First-principles data

LDA predicts that As1 Ga3 Sb2(100) surface (space group I-4m2) (6.3 Å film) (remark: doubtful) has a work function Φ of 4.80 eV.
SevenNet-l3i5 (machine-learned potential) gives a (11-20) slab of silver chromium diselenide (AgCrSe2) (space group R3m) (5.6 Å film) a specific surface energy of 0.41 J m-2.
PBEsol predicts that eta-AuSn4(001) surface (space group Ccce) (6.5 Å film) has an average distance from each atom to its closest neighbor of 2.696 Å, a film thickness measured between the outermost atomic centers of 4.853 Å and a shortest interatomic distance d_min of 2.679 Å.
WC predicts that an atomically thin sheet of S6 Sn1 Ti1 Zr1 has a mixing energy relative to isostructural TiSn2S6 and TiZr2S6 sheets of 8.092 meV/atom.
rSCAN gives Ge1 Si2(11-20) surface (space group P3m1) (5.9 Å film, hydrogen-capped) an electron affinity of 3.22 eV.
PBEsol gives Sc substituting for Sr in SrCd2As2 (space group P-3m1) (under +1.2% of biaxial strain in the (0001) plane (on the ordered crystal's own axes), 1 in 6) (remark: doubtful) a substitution energy of 1.41 eV.
r2SCAN+rVV10 gives an oxygen atom occupying a nitrogen lattice site in Mo1 N2 Ta1 (space group P63/mmc) (25% O) a near-Fermi-level density of states (DOS, window half-width ≈ 0.4 eV) of 0.258 states/eV per atom.
PBE gives antifluorite disodium selenide a computed band gap of 1.87 eV.
PBEsol predicts that Ge7 Si1 (space group Pmm2) (under +3% of biaxial strain in the (100) plane ({110} on the underlying cubic axes)) has a lattice parameter a of 3.944 Å, a b lattice parameter of 8.237 Å and a unit-cell parameter c of 5.813 Å.
PBE gives Mo2 W1(10-10) surface (space group P-3m1) (15.3 Å film) (remark: doubtful: it includes the strain energy of another functional's geometry) a specific surface energy of 2.99 J m-2.
PBE predicts that a (001) slab of hafnium titanate (HfTiO4) (space group P2/c) (7.6 Å film) has an electron affinity of 3.64 eV.
PBEsol predicts that L12 AuAg3(111) surface (7.0 Å film) has a specific surface energy of 1.06 J m-2.
PBE predicts that a (100) film of NiSi (about 10 Å thick) has a work function Φ of 4.80 eV.
TPSS gives orthorhombic strontium zirconium oxide(100) surface (space group Pnma) (8.7 Å film) an electron affinity of 2.09 eV.
PET-MAD-S 1.6 (machine-learned potential) predicts that Al3 In1 P2 Sb2 (space group Fmm2) has a V/N of 25.9 Å³ per atom.
PBE predicts that neutral antisite antimony on the aluminum sublattice (next to 3 As and 1 Sb) in Al2 As3 In4 Sb3 (space group P1) (24-atom cell, from the pure elements) has a formation energy of 1.47 eV.
PBEsol predicts that B2 Fe1 Mn1 (space group Pmc21) has a lattice parameter a of 2.952 Å, a b lattice parameter of 4.034 Å, a unit-cell parameter c of 5.372 Å, a calculated density of 6.873 g/cm3, an average distance from each atom to its closest neighbor of 1.966 Å and a shortest interatomic distance d_min of 1.793 Å.
PBE+D3 predicts that Bi1 Sb1 Se1 Te2 (space group R3m) has an E_form of -0.24 eV/atom.
MS2 gives an antimony atom occupying a lead lattice site (site 4 of 4) in Pb8 S7 Se1 (space group P2/m) (6.25% Sb) a computed largest spacing between adjacent energy levels near the Fermi level of 0.608 eV and a computed electronic gap between occupied and empty levels of 0.000 eV.
PBE+D3(BJ) predicts that a tellurium atom occupying a bromine lattice site in bismuth(III) bromide (BiBr3) (space group P-31m) (16.7% Te) has a lattice parameter a of 7.265 Å, a unit-cell parameter c of 6.173 Å, a ⟨dNN⟩ (dopant site, 2-fold coordination) of 3.020 Å and a ΔV_atom/V_atom of -0.606 %.
LDA gives Bi substituting for Mg in MgO (space group Fm-3m) (12.5% Bi) a computed largest spacing between adjacent energy levels near the Fermi level of 2.901 eV and a computed electronic gap between occupied and empty levels of 0.000 eV. Experiment gives undoped MgO (Fm-3m) a band gap of 7.7 eV (approximate).
PBEsol gives As3 Ga5 P2(100) surface (space group Imm2) (3.9 Å film) an ionization potential (IP) of 5.35 eV.
PBE+D3(BJ) gives a neutral vacancy on the selenium sublattice (site 2 of 3) in Hf2 Se3 Te1 (space group P3m1) (24-atom cell) a near-Fermi-level density of states (DOS, window half-width ≈ 0.4 eV) of 0.331 states/eV per atom.
r2SCAN+rVV10 gives Au1 Ge1 Y1(11-20) surface (space group P63mc) (8.8 Å film) a work function Φ of 3.92 eV.
r²SCAN gives Ba1 Ca5 (space group C2/m) a V/N of 46.4 Å³ per atom.
PBE predicts that Ge1 Ni1 Pd1 Si1(001) surface (space group P21/m) (12.0 Å film) (remark: doubtful: it includes the strain energy of another functional's geometry) has a specific surface energy of 1.17 J m-2.
PBEsol gives the (100) surface of GaAl4P5 (space group I-4) (8.7 Å film) an ionization potential (IP) of 5.51 eV.
PBEsol predicts that the (010) surface of Sc4InN5 (space group Immm) (9.0 Å film) has an ionization potential (IP) of 3.95 eV.
rSCAN gives an atomically thin sheet of Br1 C2 I1 Y2 a work function Φ of 4.49 eV.
PBEsol predicts that a neutral vacancy on the gallium sublattice in Al1 Ga1 N1 P1 (space group Pmm2) (32-atom cell, from the pure elements) has a formation energy of 2.41 eV.
PBEsol predicts that the (001) surface of Ba2BiSb2 (space group Immm) (15.0 Å film) has a near-Fermi-level density of states (DOS, window half-width ≈ 0.2 eV) of 0.498 states/eV per atom.
r²SCAN predicts that RhNiAs (space group P4/nmm) has a near-Fermi-level density of states (DOS, window half-width ≈ 0.2 eV) of 0.148 states/eV per atom.